rearranged form of fluorinated monoclinic HfO2(-111), with F, then modified (O replaced by 2 F: 4.6 per nm²), recoil ejection of HfF4 from the surface, kick along the outward normal to the group HfF4 as a whole with ligands that it shared with its neighbours, which has 2 Hf-F and 2 F-Hf bonds to the surface and whose Hf lies 1.26 Å below the highest atom, 1.31 nm² cell at 0 K, one trajectory after a recoil of 4.253 eV | r2SCAN molecular dynamics (remark: may be off, as the trajectory didn't conserve energy well) | vertical displacement of HfF4 at 32.04 fs 0.53 angstrom | vertical displacement of HfF4 at 71.04 fs 1.03 angstrom | vertical displacement of HfF4 at 119.04 fs 1.51 angstrom | vertical displacement of HfF4 at 185.04 fs 2.02 angstrom | vertical displacement of HfF4 at 263.04 fs 2.50 angstrom | vertical displacement of HfF4 at 359.03 fs 3.01 angstrom